crystal; case; method; remark; mean tilt of the tails from the surface normal [degrees]
α-cristobalite SiO2(101) with 4.9 single silanols per nm²; ordered monolayer of the aminosilane C10H16F9NSi (O-H* + R-SiMe2(NMe2) → O-SiMe2R* + HNMe2, R = 1H,1H,2H,2H-perfluorohexyl), 2.45 molecules per nm², 2 per cell; rev-vdW-DF2; "this kind of calculation missed its lab check; such tilts were far too large"; 38